hexagonal CsPbCO₃H (P6̄m2, hexagonal) (at 3 GPa) was studied in r²SCAN, where its electron effective mass equals 0.17 m_e.
monoclinic SnS₂O₈ (C2/m, monoclinic) (at 2 GPa) was studied in r2SCAN+rVV10, where its electron effective mass equals 0.69 m_e.
BaAl2ZrO6 (R-3) was studied in revTPSS, where its electron effective mass equals 0.62 m_e.
Within PBEsol, monoclinic Tl₄HClBr₂ (P2/m, monoclinic) is found to have an electron effective mass of 0.25 m_e.